First-principles data

double perovskite IrLiNd2O6 by PBE -> density ρ 7.85 g/cm³, ΔE vs. competing phases -45 meV/atom, density of states at the Fermi level 0.45 per eV per atom